| compound | symmetry | theory | remark | result |
|---|---|---|---|---|
| LuOBr (2L) | - | r2SCAN+rVV10 | this method failed a lab check: normal stiffness | normal stiffness 39.7 GPa/nm |
| cubic LiCl(100) on cubic Ge(100) | - | r2SCAN+rVV10 | - | work of separation 0.226 J/m²; shortest distance across 2.85 Å; interface dipole -0.252 eV |
| Au(001)/AlF3(01−12) stack | - | r2SCAN+rVV10 | this method failed a lab check: a work of adhesion's change between two substrates | work of separation 0.340 J/m²; work of adhesion (at most twice the metal's surface energy) 0.344 J/m²; contact angle 139 degrees |
| I4/mcm Ta5Si3(110) on Fd-3m C(110) | - | r2SCAN+rVV10 with HSE06 band edges | this method failed a lab check: a barrier's change between two metals on one substrate | electron barrier 4.29 eV; hole barrier 1.02 eV |
| tetragonal MgF2(101) on orthorhombic GeS(100) | - | r2SCAN+rVV10 | - | work of separation 0.283 J/m²; shortest distance across 2.89 Å; interface dipole 0.0848 eV |
| hexagonal Zr(10-10) on Mn5Si3-type Ti5Si3(10-10), lattice match 3 | - | r2SCAN+rVV10 | - | work of separation 3.73 J/m²; shortest distance across 2.57 Å; contact potential 0.124 eV |
| PaN | Fm-3m | r2SCAN with HSE06's edges | - | Schottky barrier for electrons against GaN(10−10) by r2SCAN with HSE06's edges 1.11 eV; Schottky barrier for holes against GaN(10−10) by r2SCAN with HSE06's edges 2.09 eV |
| In0.8125Al0.1875As0.625Sb0.375/Al0.625Ga0.375Sb on AlSb(001) | - | HSE06 + spin-orbit coupling | - | electron barrier from the first layer into the second 0.997 eV; hole barrier from the first layer into the second -0.101 eV; theoretical first layer's gap 0.390 eV; theoretical second layer's gap 1.29 eV |